DFT results

Mg3HgTe4 [P-43m] | r2SCAN0, of the electrons alone, at long wavelengths | refractive index anisotropy (Δn): 0.000 | refractive index (RI): 2.391
Rb2Te2 [Pbam, orthorhombic] | HSEsol, of the electrons alone, at long wavelengths | refractive index anisotropy (Δn): 0.544 | refractive index (RI): 2.269
Ba2HoNbO6 [Fm-3m, cubic] | r2SCAN0, of the electrons alone, at long wavelengths | refractive index anisotropy (Δn): 0.000 | refractive index (RI): 2.005
Sr2Ti6O11N2 [C2/m, monoclinic] | r2SCANh, of the electrons alone, at long wavelengths | refractive index anisotropy (Δn): 0.322 | refractive index (RI): 2.286
Mn2FeCr3O8 [R-3m, rhombohedral] | HSE06, on the structure from r2SCAN+U, of the electrons alone, at long wavelengths | refractive index anisotropy (Δn): 0.022 | refractive index (RI): 2.159
Lu3Al5O12 [Ia-3d, cubic] | r2SCAN0, of the electrons alone, at long wavelengths | refractive index anisotropy (Δn): 0.000 | refractive index (RI): 1.789; vs experimental value: refractive index = 1.84 (garnet, single crystal, at 633 nm)
α-SrTa2O6 | HSE06, of the electrons alone, at long wavelengths | refractive index anisotropy (Δn): 0.157 | refractive index (RI): 2.045
Ca2Si2As3P [C2, monoclinic] | r2SCANh, of the electrons alone, at long wavelengths | refractive index anisotropy (Δn): 0.133 | refractive index (RI): 2.954
CsLaZnTe3 [Cmcm, orthorhombic] | r2SCAN, of the electrons alone, at long wavelengths | refractive index anisotropy (Δn): 0.381 | refractive index (RI): 2.416
ZnSe | r2SCAN, of the electrons alone, at long wavelengths | refractive index anisotropy (Δn): 0.000 | refractive index (RI): 2.530; vs experimental value: refractive index = 2.4 (infrared)
InGaN2 [I-42d, tetragonal] | r2SCANh, of the electrons alone, at long wavelengths | refractive index anisotropy (Δn): 0.016 | refractive index (RI): 2.508
Mg3MnSe4 [P-43m, cubic] | HSE06, on the structure from r2SCAN+rVV10, of the electrons alone, at long wavelengths | refractive index anisotropy (Δn): 0.000 | refractive index (RI): 2.119